Computed values

r2SCAN+rVV10 run on CaGe2Sr2Zn2 (R-3m) finished: imaginary dielectric function ε_2 (interband only) at 3 eV = 8.3, imaginary dielectric function ε_2 (interband only) at 5 eV = 5.4
r2SCAN run on CuS4Y6 (Cmcm) finished: imaginary dielectric function ε_2 (interband only) at 0.5 eV = 58, imaginary dielectric function ε_2 (interband only) at 0.75 eV = 31, imaginary dielectric function ε_2 (interband only) at 1 eV = 25, imaginary dielectric function ε_2 (interband only) at 1.25 eV = 23, imaginary dielectric function ε_2 (interband only) at 1.5 eV = 20, imaginary dielectric function ε_2 (interband only) at 2 eV = 7.6
r2SCAN run on Pd8SeZn2 (Immm) finished: imaginary dielectric function ε_2 (interband only) at 3 eV = 11, imaginary dielectric function ε_2 (interband only) at 5 eV = 5.2
r2SCAN run on Ir2SiSr2 (C2/c) finished: imaginary dielectric function ε_2 (interband only) at 3 eV = 13, imaginary dielectric function ε_2 (interband only) at 5 eV = 5.8
r2SCAN+rVV10 run on HfInS2 (P3m1) finished: imaginary dielectric function ε_2 (interband only) at 3 eV = 10, imaginary dielectric function ε_2 (interband only) at 5 eV = 5.5
r2SCAN+U run on m = 4 monophosphate tungsten bronze O8PW2 finished: imaginary dielectric function ε_2 (interband only) at 3 eV = 0.36, imaginary dielectric function ε_2 (interband only) at 5 eV = 5.5
r2SCAN run on HfNiC (P-62m) finished: imaginary dielectric function ε_2 (interband only) at 3 eV = 14, imaginary dielectric function ε_2 (interband only) at 5 eV = 9.8
r2SCAN run on IrPdSc2 (P4/mmm) finished: imaginary dielectric function ε_2 (interband only) at 3 eV = 6.4, imaginary dielectric function ε_2 (interband only) at 5 eV = 14
r2SCAN run on Cr3Ir (Pm-3n) finished: imaginary dielectric function ε_2 (interband only) at 0.5 eV = 82, imaginary dielectric function ε_2 (interband only) at 0.75 eV = 52, imaginary dielectric function ε_2 (interband only) at 1 eV = 53, imaginary dielectric function ε_2 (interband only) at 1.25 eV = 39, imaginary dielectric function ε_2 (interband only) at 1.5 eV = 41, imaginary dielectric function ε_2 (interband only) at 2 eV = 34
r2SCAN run on CuSn2Zr (P4/nmm) finished: imaginary dielectric function ε_2 (interband only) at 3 eV = 21, imaginary dielectric function ε_2 (interband only) at 5 eV = 11
r2SCAN run on Ag9Pd2Pt (P4/mmm) finished: imaginary dielectric function ε_2 (interband only) at 3 eV = 9.5, imaginary dielectric function ε_2 (interband only) at 5 eV = 3.9
r2SCAN run on AlLaZn (Ima2) finished: imaginary dielectric function ε_2 (interband only) at 0.5 eV = 51, imaginary dielectric function ε_2 (interband only) at 0.75 eV = 49, imaginary dielectric function ε_2 (interband only) at 1 eV = 41, imaginary dielectric function ε_2 (interband only) at 1.25 eV = 39, imaginary dielectric function ε_2 (interband only) at 1.5 eV = 29, imaginary dielectric function ε_2 (interband only) at 2 eV = 25
r2SCAN run on RhTaTiV (P4mm) finished: imaginary dielectric function ε_2 (interband only) at 0.5 eV = 81, imaginary dielectric function ε_2 (interband only) at 0.75 eV = 85, imaginary dielectric function ε_2 (interband only) at 1 eV = 65, imaginary dielectric function ε_2 (interband only) at 1.25 eV = 41, imaginary dielectric function ε_2 (interband only) at 1.5 eV = 32, imaginary dielectric function ε_2 (interband only) at 2 eV = 24
r2SCAN run on RuY4Zn3 (Pmmm) finished: imaginary dielectric function ε_2 (interband only) at 0.5 eV = 61, imaginary dielectric function ε_2 (interband only) at 0.75 eV = 31, imaginary dielectric function ε_2 (interband only) at 1 eV = 19, imaginary dielectric function ε_2 (interband only) at 1.25 eV = 15, imaginary dielectric function ε_2 (interband only) at 1.5 eV = 12, imaginary dielectric function ε_2 (interband only) at 2 eV = 17
r2SCAN+rVV10 run on BiCaZr (I4/mmm) finished: imaginary dielectric function ε_2 (interband only) at 0.5 eV = 23, imaginary dielectric function ε_2 (interband only) at 0.75 eV = 16, imaginary dielectric function ε_2 (interband only) at 1 eV = 11, imaginary dielectric function ε_2 (interband only) at 1.25 eV = 8.5, imaginary dielectric function ε_2 (interband only) at 1.5 eV = 12, imaginary dielectric function ε_2 (interband only) at 2 eV = 7.1
r2SCAN run on Ge2Y (Cmmm) finished: imaginary dielectric function ε_2 (interband only) at 3 eV = 12, imaginary dielectric function ε_2 (interband only) at 5 eV = 10